According to r²SCAN, the (0001) surface of Ti9O2N8 in R-3m has an E$_{surf}$ of 0.0 J/m2.

At the r²SCAN level, NdSbO$_{4}$ in C2/c, monoclinic (remark: 4f moments left out) shows a net magnetization of 0.0 Bohr magnetons per atom.

According to r²SCAN, Hf$_{2}$TaNbC$_{4}$ in R-3m, rhombohedral has a D$_{calc}$ of 11.97 g/cm3, a decomposition energy (negative if stable) of 0 meV atom⁻¹, an E$_{coh}$ per atom of 8.10 eV per atom and a DOS(E$_{F}$) of 0.28 per eV per atom.

According to r²SCAN, ZnGeP$_{2}$ in P-4m2, tetragonal has a D$_{calc}$ of 4.18 g/cm3, a decomposition energy (negative if stable) of 28 meV atom⁻¹ and an E$_{coh}$ per atom of 3.29 eV per atom. Measurements on ZnGeP2 (chalcopyrite, I-42d) find a density of 4.17 g/cm³.

According to r2SCAN+rVV10, AcCuSb$_{2}$ in P4/nmm, tetragonal has an atomic volume of 27 Å³/atom.

According to r²SCAN, Cu$_{3}$Ta$_{2}$O$_{8}$ in P-1, triclinic has a net magnetization of 0.0 Bohr magnetons per atom.

At the HSE06+D3 level, KBeAs in P4/nmm, tetragonal shows an enthalpy of formation of -0.5 eV per atom.

At the HSE06+D3 level, the neutral point defect V$_{\mathrm{S}}$ in Bi$_{4}$Hf$_{3}$S$_{12}$ in C2/m, monoclinic shows a M$_{tot}$(with vacancy) − M$_{tot}$(pristine) of 0.00 μ_B.